Computed values

When a (010) slab of NiIn2 (Fddd) (7.0 Å thick) is calculated with GGA-PBEsol, the vacuum work function is 4.3 eV.

We ran r²SCAN on a (110) slab of MgLa2Al (P4/mmm) (8.0 Å thick) (remark: doubtful: the cells may differ in a second way, such as a distortion that only some of them made, so their differences needn't come from the stated change) and found that its vacuum work function is 3.2 eV.

We ran HSE on a (101) slab of SrCuAsF (P4/nmm) (11.0 Å thick) and found that its vacuum work function is 3.0 eV.

When the (100) surface of CoPt2Cu (I4/mmm) (5.7 Å film) is calculated with r²SCAN, the vacuum work function is 5.1 eV.